compound; symmetry; system; method; result
Al3N2As; P3m1; neutral N vacancy (site 3 of 4), 36-atom cell; r²SCAN; "average outward displacement of the defect's nearest neighbors 0.035 Å; maximum host-atom displacement 0.232 Å"
Rh7Ni2; P-31m; (0001) surface, 12.8 Å film; HSE; magnetic moment per atom 0.46 μB/atom